Simulation summary

- gas-phase insertion TaH3Cp2 + GeH2 → TaH2(GeH3)Cp2: ωB97X-D3(BJ) Hirshfeld charge on the Ta in the product 0.25 e, Hirshfeld charge on the Ge in the product 0.07 e